DFT results

Task: estimate the DFT-r2SCAN result for CoLaC2 (010) in Cc, No. 9 (top layer C, then LaCoC).
Answer: outward relaxation of surface C atoms relative to the slab center -0.45 Å

Task: estimate the DFT-r2SCAN result for the point defect Va(S)^{0} in B3 MgS (S-rich limit).
Answer: energy of formation 4.80 eV

Task: estimate the r²SCAN+rVV10 result for C5H9CdClN2S3 (-111) in P-1, No. 2 (top layer 3 H, then H).
Answer: outward relaxation of surface H atoms relative to the slab center 0.00 Å

Q: What does DFT-r2SCAN give for Ga3Ti5 (10-11) in P63/mcm, No. 193 (top layer Ga, then Ti and Ti)?
A: The mean in-plane tensile surface stress is 0.5 N/m.